First-principles data

DFT (LDA) run on MgMnCoPt (#216) finished: net moment = 1.0 μB/atom
DFT-r2SCAN run on Cu3ClI2 (Imm2) finished: transverse speed of sound in a polycrystal = 1.653 km/s, elastic Debye temperature = 190.8 K
AK13 run on zirconium germanate (#125), (001) in-plane biaxial strain of +2%, no out-of-plane cell relaxation (remark: doubtful) finished: hole mass (harmonic mean over directions) = 2.692 m_e
DFT-PBEsol run on FeCo3Pt (#11), at 4 GPa finished: net moment = 1.6 μB/atom